First-principles data

formula & symmetry & system & theory & remark & result \\
\hline
F15O17Te8 & P1 & - & HSE06 & - & calculated energy band gap 3.07 eV \\
lithium palladium copper boride Li3Pd12CuB2 & Cm & - & r2SCAN & - & formation enthalpy -0.32 eV atom⁻¹ \\
intermetallic LiNbFeGa & F-43m & - & r2SCAN & - & maximum local moment m_max 1.73 μ_B; μ0M 0.22 T; abs(P(EF)) 100 %; lowest energy among non-FM spin configurations, referenced to FM 6 meV per magnetic atom \\
D019 Co3Pt & P63/mmc & u: 6.6, j: 0.84, double counting: fixed, bands: pbesol, kelvin: 573 & PBEsol+DMFT at 573 K with U = 6.6 eV, J = 0.84 eV and a fixed double counting & - & smaller of the magnetic-ion shares of the valence and conduction band edge states in DMFT, taken as 0 when no gap exists or a wide band sets it 0.00 % \\
mazorite (Ba3O8P2) & - & - & r2SCAN+rVV10 & - & G-modulus 42 GPa; Young's modulus 108 GPa \\
strontium lanthanum arsenide Sr3La2As4 & R-3m & - & r2SCAN & - & net magnetic moment μ 0.00 μB per atom \\
barium terbium telluride Ba5TbTe3 & P-1 & - & r2SCAN & - & mean atomic volume 47.7 Å³ per atom \\
lithium ruthenium niobium oxide Li2RuNbO6 & R3 & (10-10) facet & r2SCAN & may be polar & surface energy σ 1.26 J m-2 \\
hafnium niobium manganese germanide HfNbMn3Ge & P63mc & (10-10) facet & r2SCAN & - & surface energy σ 2.02 J m-2 \\
BLaO3 & Pnma & - & HSE06 & - & calculated energy band gap 6.67 eV \\
scandium palladium arsenide ScPdAs & F-43m & - & r2SCAN & - & bulk modulus B0 118 GPa \\
tungsten nitride W2N3 & P63/mcm & spin-unpolarized & r2SCAN & - & formation enthalpy -0.57 eV atom⁻¹ \\
iron titanium oxide Fe3TiO6 & Cm & - & r2SCAN+U & - & G-modulus 47 GPa; Young's modulus 128 GPa \\
indium tungsten oxide In5W8O20 & P21/c & - & r2SCAN & the magnetic order is undecided & net magnetic moment μ 0.02 μB per atom \\
GeBPO5 & Pmmn & - & r2SCAN+rVV10 & - & net magnetic moment μ 0.00 μB per atom \\
Zn3TiO5 & Pca21 & - & r2SCAN & - & net magnetic moment μ 0.00 μB per atom \\